Computed values

[HISS] CdPd2Ca2 (Immm, no. 71): calculated band gap = 0.00 eV
[r²SCAN+rVV10] boron monoselenide (BSe) (R-3m, no. 166): calculated band gap = 2.04 eV
[DFT-HSE06] TaRh (Cmcm): calculated band gap = 0.00 eV; vs observed: TaRh (phase not stated): band gap 0 eV (a metal, no gap)
[DFT-HSE06] AlAsO4 (P21), on the lattice of AlPO4: calculated band gap = 6.38 eV
[DFT-HSE06] Al2In3N3As2 (R3m, no. 160), at 1.5 GPa: calculated band gap = 0.00 eV
[DFT-HSE06] Ag2Pd2MgBa (P-3m1, no. 164): calculated band gap = 0.00 eV
[mBEEF] AuCa2B (R3m, no. 160), on the lattice of Ca2IrB: calculated band gap = 0.00 eV
[mTASK] BAl2P2As (I-4m2, no. 119): calculated band gap = 1.66 eV
[DFT-HSE06] AlGaBP3 (P3m1, no. 156), at 4 GPa: calculated band gap = 1.56 eV
[r²SCAN+rVV10] hR24-tungsten triboride (R-3m, no. 166): calculated band gap = 0.00 eV
[r²SCAN+D3(BJ)-ATM+SOC] Pd7Y (Fm-3m, no. 225): calculated band gap = 0.00 eV
[HISS] Zn2Ca2Sr (Cmmm, no. 65): calculated band gap = 0.00 eV